DFT results

Sc₃CuSnSe₇ (P6₃) / r2SCAN / reciprocal of the direction-averaged inverse hole effective mass: 0.772 m_0
Cd₅HgS₃Te₃ (Cm), +0.8% isotropic strain within the (001) plane / LAK / reciprocal of the direction-averaged inverse hole effective mass: 0.277 m_0